r²SCAN ΔSCF on r²SCAN+rVV10 geometries run on aminated m-HfO2(001) (3.8 μ-NH2 nm⁻², 3.8 μ-OH nm⁻²), surface Hf atom (bonded to 6 O, and to O of the adsorbate; 1.6 Å below the adsorbate-free surface's top heavy atom) beside reacted CO2 (turned into CH2NO2 (with NH2 from the slab, on Hf)), surface coverage 0.95 nm⁻² (remark: its lab check passed, but had no case like this; the surface is metastable, as it has a lower form; its calibration, in a metal, may not carry over; other products may be lower; less sure for a transition metal in a compound) finished: E_B(Hf 4f7/2) (adsorbate-free surface E_vac = 0, calibrated to one experimental line) = 21.08 eV